DFT results

GaP (F-43m), O on P's site at the Ga core of the 30° Shockley partial, Burgers vector 1/6⟨112⟩, line along ⟨110⟩, glide plane (111), core structure: glide set, with its core atoms paired along the line, one defect per 15.4 Å of line by HSE06 on r2SCAN geometries (remark: the same calculation in r2SCAN missed its lab check in Si; includes the potential of a charged line, which depends on the cell) => defect–dislocation binding energy at EF = EV + 0.71 eV, positive for attraction 0.88 eV, defect–dislocation binding energy at EF = EV + 1.96 eV, positive for attraction 0.80 eV
molybdenum disulfide, Mo primary knock-on atom (PKA), 2H polytype, bonded to 6 S, 150-atom cell at 0 K, r2SCAN+rVV10 lattice, recoil about 3° off [10-10] and 65° from a bonded neighbour, impact parameter 1.4 Å to the Mo atom 2.8 Å ahead, single trajectory at 51.4 eV recoil energy by RPBE on r2SCAN geometries (remark: not checked against measurements; run without spin, though a magnetic state lies lower) => total formation energy of the relaxed residual defects 8.94 eV
amorphous In-Ga-Zn oxide (In:Ga:Zn = 1:3:6), Zn atom (bonded to 4 O; 3.85 Å from the defect) at an O vacancy holding two H (charge +2; as one H on metal and a hydroxyl; the missing O was bonded to 2 Ga and 1 Zn; nearest metals Ga at 1.8 Å, Ga at 1.9 Å, Zn at 2.6 Å, Zn at 3.2 Å and Ga at 3.4 Å) by LAK on r2SCAN geometries (remark: such values missed their lab check; a learned potential made the glass) => ⁶⁷Zn C_Q 16.2 MHz
AlN(10-10) surface with every topmost Al capped by one NH2 and every topmost N by one H, Al atom (bonded to 3 Cl, and to 2 N of the surface) of intact adsorbed AlCl3, adsorbed at a surface density of 1.08 × 10¹⁴ per cm² by r2SCAN+rVV10 => smallest bond length d(Al–Cl) 2.13 Å, longest Al-Cl bond distance 2.32 Å, bond length between adsorbate Al and surface N 1.96 Å, vertical distance above the highest heavy atom of the adsorbate-free surface 1.2 Å
dehydrated amorphous SiO2 surface exposing strained silicon atoms and bearing 1.4 free OH groups per square nanometer, surface Si atom (bonded to 4 O, and to N of the adsorbate; 1.4 Å below the adsorbate-free surface's top heavy atom) beside intact adsorbed Zr(NEtMe)4, adsorbed at a surface density of 0.69 × 10¹⁴ per cm² by r2SCAN on r2SCAN+rVV10 geometries (remark: one small patch, and a learned potential made the glass; the surface is metastable, as it has a lower form; at best metastable, as a reacted form is lower) => ground-state partial charge on Si from Bader analysis 3.20 e, Bader charge of Si with the core hole (hole charge included) 3.23 e
reaction of TaCl4F with HF to form TaCl3F2 and HCl in the gas phase by ωB97X-D3(BJ) => length of the reacting Ta–Cl bond in the first reactant 2.27 Å, Ta–Cl Mayer bond order in the first reactant (reacting bond) 1.21, Hirshfeld atomic charge on tantalum in reactant 1 0.67 e, H–F bond length (reacting bond, second reactant) 0.93 Å, H-F Mayer BO (reacting bond, reactant 2) 0.97
monoclinic ZrO2 (P21/c), N on O's site next to Sr on Zr's site, charge +2, spin 1/2, on the O site with 3 Zr at a mean 2.09 Å, about C1 symmetry, nucleus: Zr with 7 O at 2.01 to 2.32 Å and 1 N at 2.63 Å, 2.63 Å from the atom with the most spin by DD-PBE0 on HSE06 geometries (remark: the isotropic part lacks core polarization) => b(⁹¹Zr) (axial hf coupling, A∥ = a + 2b) -1.07 MHz
adsorbate-free Ru(0001), band of the rock of CH3 bonded to C (2 modes per cell) at the reacting site before the step Et* → CH2=CH2* + H* (earlier: Et is adsorbed alone), cell area 1.0 nm² by rev-vdW-DF2 (remark: not checked against measurements) => IR intensity per cell with the field normal to the surface 0.7 km/mol
the reaction Al(CH3)3Cl* + Rh(PF3)2* → Rh(CH3)(PF3)2* + Al(CH3)2Cl* on Rh(100) by harmonic transition-state theory on rev-vdW-DF2 (remark: this method missed its lab check on barriers; a ligand is bound by another atom than usual; only an estimate, as no saddle converged) => log10 of the forward rate coefficient in s⁻¹ per surface site at 200 °C, for unit coverages of the reactants 7.2, log10 of the forward rate coefficient in s⁻¹ per surface site at 300 °C, for unit coverages of the reactants 8.2, log10 of the forward rate coefficient in s⁻¹ per surface site at 400 °C, for unit coverages of the reactants 8.9
aluminum arsenide (No. 216), under equibiaxial tensile strain in the (110) plane, relaxed along the normal by r2SCAN => average biaxial true stress at 12% equibiaxial strain 13.0 GPa, average biaxial true stress at 14% equibiaxial strain 13.8 GPa, average biaxial true stress at 16% equibiaxial strain 14.2 GPa, average biaxial true stress at 18% equibiaxial strain 14.2 GPa, average biaxial true stress at 20% equibiaxial strain 14.0 GPa, average biaxial true stress at 22% equibiaxial strain 13.5 GPa
cubic diamond (carbon), complex of substitutional Ge and substitutional Mg, Q = +1, S = 1/2, point group ~Cs by DD-PBE0 on HSE06 geometries => summed spin population Σρ(C) 0.98 electrons, summed spin population Σρ(Ge) -0.01 electrons, summed spin population Σρ(Mg) 0.03 electrons
F-43m AlSb containing 2.7×10²⁰ cm⁻³ of Se_Sb defects (1.56% of Sb sites), periodically repeated neutral impurity, at the pure host's r2SCAN+rVV10 lattice constants, SOC not included by r2SCAN (remark: not checked against measurements; its carriers are neither clearly free nor bound) => L-valley energy relative to the conduction band minimum in the undoped host 0.229 eV, conduction band energy at the Γ point with respect to the CBM in the pristine host 0.626 eV
bare rutile SnO2(110), band of the Sn-O stretch of O bonded to Mo and two Sn (3 modes per cell) at the reacting site after the step MoO2Cl2 → MoO2Cl* + Cl*, 1.3 nm² cell by r2SCAN+rVV10 (remark: the product may have lower forms) => mean length of the bonds involved in the stretch 2.117 Å, longitudinal interatomic force constant (Cartesian IFC) of the bond 6.2 eV/Å²
vapor-phase conversion of RhCl(CO)2 to Rh(CH3C(O)O)(CO)2 by protonolysis with CH3C(O)OH (byproduct HCl) by transition-state theory with Eckart tunneling on r2SCAN-D4//ωB97X-D3(BJ) (remark: the same calculation in ωB97M-V missed its lab check on rates; overstated, as the saddle lies below the reactants) => common logarithm of the high-pressure limiting rate coefficient in cm³ molecule⁻¹ s⁻¹ at 100 °C -11.0, common logarithm of the high-pressure limiting rate coefficient in cm³ molecule⁻¹ s⁻¹ at 200 °C -11.9, common logarithm of the high-pressure limiting rate coefficient in cm³ molecule⁻¹ s⁻¹ at 300 °C -12.4, common logarithm of the high-pressure limiting rate coefficient in cm³ molecule⁻¹ s⁻¹ at 400 °C -12.8
(001)-oriented silicon with an otherwise bare 2×1 surface and rebonded SB step edges, reaction CH3* + H* → CH4(g) (recombinative desorption) at the two atoms of the upper terrace's last dimer (Si-CH3 and Si-H), 4.73 nm² surface cell by r2SCAN+rVV10 (remark: not checked against measurements; the steps were kept buckled, though a level form with spins is lower in some methods) => reaction energy to the adsorbed products, before desorption 1.69 eV
the first intermediate in the aqueous cleavage of the Si-N bond of Si(NH2)(OH)2-NH2 (a cluster model of silicon nitride) by HO2⁻ (keeping its O-O bond), 3 further explicit waters, etchant at 1 mol/L, associative path; at this point: adduct by B3LYP-D4/C-PCM => interatomic distance r(Si-N) for the bond to the departing group 1.762 Å
the reaction RuCl2(CO)3* → RuCl2(CO)2* + CO* on Al-terminated RuAl(100) precovered with 22.3 Ru per nm², 1.07 nm² cell by rev-vdW-DF2 (remark: the layer has a lower arrangement that the search missed; the barrier may be too high, as the path starts above the reactants' lowest state; the layer rearranges into a lower form than its reference; the layer is metastable) => d(Ru–C) at the transition state for the bond being cleaved 2.42 Å, imaginary frequency of the transition state (magnitude, rigid slab) 108 cm-1, net adsorbate charge at the transition state from Bader analysis -1.14 e, ZPE correction to the forward barrier -0.02 eV
bare α-Al2O3(0001), C atom (bonded to 2 H and O, and to O of the surface) of intact adsorbed HCHO, coverage 0.73 per nm² by r2SCAN ΔSCF on r2SCAN+rVV10 geometries => C 1s binding energy (referenced to the vacuum level of the adsorbate-free surface, calibrated to one measured line) 292.31 eV
the reaction CH2C(O)CCHCHC* → CHC(O)CCHCHC* + H* on Pt(111) by RPBE//rev-vdW-DF2 (remark: not checked against measurements) => reaction energy relative to isolated adsorbed species, without coadsorbate interactions -0.10 eV
rutile titanium dioxide, Mg replacing Ti, N↑ − N↓ equivalent to 1 μB at q = -1 and 0 μB at q = -2 by HISS (remark: one charge is never the lowest (negative U); depends on the cell's size; such values missed their lab check) => effective vibrational quantum ħΩ at charge -1 along the generalized coordinate Q between charge states -1 and -2 36 meV, relaxation energy in charge state -2, from the equilibrium geometry of charge state -1 1.71 eV, Huang–Rhys factor in charge state -2, starting from the geometry of charge state -1 39, effective vibrational quantum ħΩ at charge -2 along the generalized coordinate Q between charge states -1 and -2 40 meV, luminescence band width at 0 K for capture of an electron by the defect with charge -1 0.61 eV
an N dangling bond (backed by two Si and one Ga) with added F near the interface of Si3N4 on the polar faces of GaN, 1.3 Å into the amorphous Si3N4 from interface 1, the Ga face, (0001), of GaN against Si3N4 by r2SCAN (remark: one site in one model; the site was built around H, so may be tight; a lower structure may be missing; the passivant doesn't stay bonded at the defect; the defect moves or rebonds away from this site; not checked against measurements) => binding energy Eb referenced to an isolated F atom, positive for a bound state, with the defect charge unchanged at -1 2.72 eV, binding energy relative to an isolated F atom (positive if bound) with the Fermi level at the valence band maximum of GaN 1.82 eV, fluorine binding energy referenced to the isolated atom (Fermi energy at the center of the GaN bandgap, positive if favorable) 2.96 eV, binding energy relative to an isolated F atom with the Fermi level at the conduction band minimum of GaN (positive = bound) 4.14 eV
hafnium silicate (No. 141), interstitial Ag atom by HSE06 (remark: a lower state may be missing; the carriers may be the host's own; less sure for a partly filled d or f shell; a charge may not be stable; the host's gap may be too narrow; this method missed its lab check) => trap level Et − Ev (3+/2+) 0.18 eV, trap depth Ec − Et (3+/2+) 7.06 eV
bare cubic TaN(100), distorted, N atom (bonded to 2 C and Sn, and to Ta of the surface; one of 2 alike) of intact adsorbed Sn(NMe2)4, coverage 0.65 per nm² by RPBE ΔSCF on r2SCAN+rVV10 geometries (remark: its lab check passed, but had no case like this; the thin slab distorts; the surface is metastable, as it has a lower form; the slab is probably too thin, so it may be 0.4 eV off; at best metastable, as a reacted form is lower) => N 1s core-level binding energy (CLBE, Fermi-level reference, aligned to one measured peak) 399.47 eV, EB(N 1s) − EB(substrate N 1s) 1.02 eV
Si0.5Ge0.5(100) with all dimers as OH–Si–Ge–H, alternating in orientation along the row, surface Si atom (bonded to O and 2 Ge, and to F of the adsorbate; 0.7 Å below the adsorbate-free surface's top heavy atom) beside reacted SF6 (split into F4S (with no bond to the surface) and 2 × F (on Si)), adsorbed at a surface density of 0.82 × 10¹⁴ per cm² by r2SCAN on r2SCAN+rVV10 geometries (remark: one random arrangement of the alloy; other products may be lower) => ground-state partial charge on Si from Bader analysis 1.78 e, Bader charge of Si with the core hole (hole charge included) 1.39 e
clean AlN(11-20), neutral Zn atom on Al's site, 1.07 nm² cell by r2SCAN+rVV10 => change in the cell's outward dipole (with Zn in the top atomic layer, from the slab with Zn in the fifth atomic layer) 0.02 e Å, change in the cell's outward dipole (with Zn in the second atomic layer, from the slab with Zn in the fifth atomic layer) 0.13 e Å, change in the cell's outward dipole (with Zn in the third atomic layer, from the slab with Zn in the fifth atomic layer) 0.02 e Å, change in the cell's outward dipole (with Zn in the fourth atomic layer, from the slab with Zn in the fifth atomic layer) 0.18 e Å
near-interface V_O, SiO2 on the polar faces of Al0.25Ga0.75N, 3.0 Å into the amorphous SiO2 from interface 1, the metal face, (0001), of Al0.25Ga0.75N against SiO2, total charge 0, reaction: Si-Si + H2O → Si-OH + H-Si by HISS (remark: one path at one site in one model; the molecule starts bonded to another atom; may include a change elsewhere in the stack; not checked against measurements) => initial-state energy relative to the isolated neutral site and gas-phase H2O -1.42 eV
uncoated GaN(10-10) substrate, ordered monolayer of the amine C12H27N (R-NH2 → RNH2*, R = dodecyl) by BEEF-vdW on rev-vdW-DF2 geometries (remark: not checked against measurements; a small difference, which magnifies errors; at one density or more, protons moved, so the layer isn't quite the equation's product) => ΔE per added molecule (2.43 → 3.04 molecules/nm², ΔE < 0 favorable) -3.6 eV, ΔE per added molecule (3.04 → 4.06 molecules/nm², ΔE < 0 favorable) -1.5 eV
polar orthorhombic (Pca21) HfO2 with Sr on 3.12% of the cation sites and Mo on 3.12% of the cation sites, stress-free, one quasi-random Hf30SrMoO64 cell, single domain, axis 1 the long one and 3 along the polarization as counted from fluorite by PBEsol (remark: not checked against measurements) => d33 -2.0 pm/V, d31 -5.0 pm/V, d32 -1.7 pm/V, d15 -3.3 pm/V, d24 8.7 pm/V, substrate-clamped piezoelectric response d33,f along c -4.03 pm/V
amorphous 4:1:1 indium-gallium-zinc oxide, H atom (neighbours Zn at 1.75 Å (which has 4 O), Ga at 1.80 Å (4 O), In at 2.40 Å (4 O); nearest O at 2.52 and 2.55 Å) at an O vacancy with one H 3.5 Å away (charge 0; as H on metal; the missing O was bonded to 2 In, 1 Ga and 1 Zn; the metals nearest to the vacant site are Zn at 1.9 Å, In at 1.9 Å, Zn at 2.7 Å, In at 2.7 Å and In at 3.5 Å) by HSE06 on r2SCAN geometries (remark: a learned potential made the glass; it may ionize in a larger cell; this form is never the stable one in HSE06) => s-channel spin population in the atom's projector augmented-wave sphere 0.009 electrons
polar o-Hf0.5Zr0.5O2 with 3.12% of the cations replaced by Sr and 1.56% of the O sites left vacant as compensation, (001)-oriented film at +1% biaxial strain, single Zr16Hf15SrO63 special quasirandom structure, lowest unconstrained polarization-switching path found for 32 formula units by HSE06 on r2SCAN+rVV10 geometries (remark: not checked against measurements) => polarisation switching barrier 20.4 meV per formula unit
isolated Sc atom on substrate-free 1H-WSe2 single layer with a same-side Se vacancy pair on nearest-neighbour sites of the upper face by HSE06+rVV10 on r2SCAN+rVV10 geometries (remark: the same calculation in r2SCAN+rVV10 missed its lab check) => E_sheet + E_free atom − E_sheet+atom at the most stable site 4.82 eV, ΔETS for atom permeation, referenced to the gas-phase atom -1.33 eV, ΔE_min (ref. adatom on pristine sheet) -3.63 eV, energy at the through-sheet saddle point with respect to an adatom on the defect-free sheet -0.15 eV
two-layer WSSe stack with atomic planes S, W, Se, Se, W, S from bottom to top, in AbA AbA stacking, +2% in-plane biaxial strain, sites labeled bottom to top, uppercase for anions and lowercase for cations by rev-vdW-DF2 (remark: not checked against measurements; sensitive to the choice of valence shells) => E − E(AbA BcB) 70.64 meV per unit cell, interlayer spacing d (between the facing atomic planes) 3.809 Å